First-principles data

Formula	Space group	System	Theory	Remark	Result
Rb2TlKH4	Cmmm	fixed CsRb2KH4 cell	HSE	-	average nearest-neighbor distance 3.005 Å; average distance from the Tl site to its 6 nearest neighbors 3.009 Å
Zn3In	I4/mmm	fixed Pd3In cell	r²SCAN	-	average nearest-neighbor distance 2.780 Å; average distance from the Zn site to its 12 nearest neighbors 2.829 Å
CsCuF5	C2/m	fixed CsAgF5 cell	GGA-PBEsol	doubtful	average nearest-neighbor distance 2.019 Å
Sn7C	Pm	strained +3.6% in shear between [001] and [010]	r²SCAN	-	average nearest-neighbor distance 2.523 Å; shortest center-to-vertex distance in the C coordination polyhedron 2.223 Å; d_max from C to its first coordination shell 2.460 Å
Hf8CN	Fm-3m	fixed Ti8CN cell	r²SCAN	-	average nearest-neighbor distance 2.263 Å; average first-shell bond length around the Hf site 2.673 Å
barium platinate	Cmcm	fixed SrPtO3 cell	r²SCAN	-	average nearest-neighbor distance 2.124 Å; average distance from the Ba site to its 8 nearest neighbors 2.598 Å
Al3BAs4	Amm2	fixed Al3BP4 cell	r²SCAN	-	average nearest-neighbor distance 2.198 Å; average first-shell bond length around the As site 2.248 Å
Ba4Hf3O10	I4/mmm	strained +1.5% in shear between [100] and [001]	HSE	-	average nearest-neighbor distance 2.248 Å; shortest center-to-vertex distance in the O coordination polyhedron 2.072 Å; d_max from O to its first coordination shell 2.114 Å
CuZrGe	I4/mmm	fixed CuTiGe cell	r²SCAN	-	average nearest-neighbor distance 2.509 Å; average distance from the Zr site to its 9 nearest neighbors 2.756 Å
AgSb2	P-3m1	fixed CdSb2 cell	r²SCAN	-	average nearest-neighbor distance 3.028 Å; average distance from the Ag site to its 6 nearest neighbors 3.071 Å
CsYLuF7	Amm2	fixed CsLuScF7 cell	r²SCAN	-	average nearest-neighbor distance 2.220 Å; average distance from the Y site to its 7 nearest neighbors 2.178 Å
Y4AsSbBi2	P2/m	fixed Sc4AsSbBi2 cell	r²SCAN	-	average nearest-neighbor distance 2.877 Å; average distance from the Y site to its 6 nearest neighbors 2.924 Å